Formula & Case & Functional & Remark & Core-level F 1s binding-energy shift (relative to F bonded to H in gaseous HF) [eV] \\
\hline
bare amorphous Al2O3 & F atom (bonded to H, and to Al of the surface; donating an H bond to O) of intact adsorbed HF, coverage 0.90 per nm² & PBEsol ΔSCF on r²SCAN+rVV10 geometries & not checked against measurements; one small patch, and a learned potential made the glass; at best metastable, as a reacted form is lower & -1.86 \\